With hybrid DFT (HSE06), we obtain for Al2GaN2P (#156) an electronic density of states near the Fermi level (within about 0.4 eV) of 0.022 states/eV per atom. Calculations on a neutral Ti-on-Ir antisite in TiIrCuAl6 (P4mm) (36-atom cell) with DFT (PBEsol) yield an electronic density of states near the Fermi level (within about 0.4 eV) of 0.485 states/eV per atom.